{"formula": "Ba3Fe2PtO9", "sg": "P-3m1", "xc": "r2SCAN+U", "states at the Fermi level [per eV per atom]": 0.27}
{"formula": "orthorhombic SnAl2Ba3Si", "sg": "Imm2", "xc": "r2SCAN", "states at the Fermi level [per eV per atom]": 0.36}
{"formula": "tetragonal AlGaCu2Ni2Ti2", "sg": "P-4m2", "xc": "r2SCAN", "states at the Fermi level [per eV per atom]": 0.43}
{"formula": "orthorhombic Fe4ThP2", "sg": "Pnnm", "xc": "r2SCAN", "states at the Fermi level [per eV per atom]": 0.48}
{"formula": "Ni14CuZn", "sg": "Amm2", "xc": "r2SCAN", "states at the Fermi level [per eV per atom]": 1.05}
{"formula": "hexagonal GaIrLa", "sg": "P63/mmc", "xc": "r2SCAN", "states at the Fermi level [per eV per atom]": 0.65}
{"formula": "monoclinic Sn2Al4La3", "sg": "C2/m", "xc": "r2SCAN", "states at the Fermi level [per eV per atom]": 0.34}
{"formula": "monoclinic Rh3Sb2As2", "sg": "P21/c", "xc": "r2SCAN", "states at the Fermi level [per eV per atom]": 0.54}
{"formula": "La3Mg2Sb6", "sg": "C2/m", "xc": "r2SCAN+rVV10", "states at the Fermi level [per eV per atom]": 0.13}
{"formula": "orthorhombic ZnRh3Mg2", "sg": "Cmmm", "xc": "r2SCAN", "states at the Fermi level [per eV per atom]": 0.48}
{"formula": "Sc4Nb2Al3C3", "sg": "C2/c", "xc": "r2SCAN", "states at the Fermi level [per eV per atom]": 0.49}
{"formula": "trigonal Bi2Y3S", "sg": "P-3m1", "xc": "r2SCAN+rVV10", "states at the Fermi level [per eV per atom]": 0.30}
{"formula": "tetragonal NiV2Ti", "sg": "P4mm", "xc": "r2SCAN", "states at the Fermi level [per eV per atom]": 1.05}
{"formula": "rhombohedral Hf3MnTe8", "sg": "R-3m", "xc": "r2SCAN+rVV10", "states at the Fermi level [per eV per atom]": 0.30}
{"formula": "La6AuSe5", "sg": "C2/m", "xc": "r2SCAN+rVV10", "states at the Fermi level [per eV per atom]": 0.53}
{"formula": "cubic Ni17Co12", "sg": "I-43m", "xc": "r2SCAN", "states at the Fermi level [per eV per atom]": 0.79}
{"formula": "orthorhombic SnMnMgS4", "sg": "Imma", "xc": "r2SCAN", "states at the Fermi level [per eV per atom]": 0.10}
{"formula": "tetragonal PdLiH", "sg": "P4/mmm", "xc": "r2SCAN", "states at the Fermi level [per eV per atom]": 0.14}
{"formula": "orthorhombic PdIrLa2Ge4", "sg": "Amm2", "xc": "r2SCAN", "states at the Fermi level [per eV per atom]": 0.48}
{"formula": "monoclinic GaSc4AsSe2", "sg": "P2/m", "xc": "r2SCAN", "states at the Fermi level [per eV per atom]": 0.24}
{"formula": "La5Rh2Ga5", "sg": "C2/m", "xc": "r2SCAN", "states at the Fermi level [per eV per atom]": 0.80}
{"formula": "tetragonal RuNb3Ta4", "sg": "P4/mmm", "xc": "r2SCAN", "states at the Fermi level [per eV per atom]": 0.93}
{"formula": "Li3Pt2In3", "sg": "R3m", "xc": "r2SCAN", "states at the Fermi level [per eV per atom]": 0.30}
{"formula": "Pt2CuGe", "sg": "P4/mmm", "xc": "r2SCAN", "states at the Fermi level [per eV per atom]": 0.32}
{"formula": "monoclinic Zn2Pd4La3", "sg": "C2/m", "xc": "r2SCAN", "states at the Fermi level [per eV per atom]": 0.62}
{"formula": "Ba2SrGaO", "sg": "P4/mmm", "xc": "r2SCAN+rVV10", "states at the Fermi level [per eV per atom]": 0.33}
{"formula": "tetragonal Zn4Au8Y", "sg": "I4/mmm", "xc": "r2SCAN", "states at the Fermi level [per eV per atom]": 0.32}
{"formula": "orthorhombic AlFeTi", "sg": "Cmcm", "xc": "r2SCAN", "states at the Fermi level [per eV per atom]": 0.61}
{"formula": "Ba3Au2In7", "sg": "R-3m", "xc": "r2SCAN", "states at the Fermi level [per eV per atom]": 0.50}
{"formula": "orthorhombic SnAlSr2Te5", "sg": "Cmc21", "xc": "r2SCAN+rVV10", "states at the Fermi level [per eV per atom]": 0.29}
{"formula": "orthorhombic Ga8Sr3", "sg": "Immm", "xc": "r2SCAN", "states at the Fermi level [per eV per atom]": 0.30}
{"formula": "Mg2Rh2PdZn5", "sg": "P4/mbm", "xc": "r2SCAN", "states at the Fermi level [per eV per atom]": 0.38}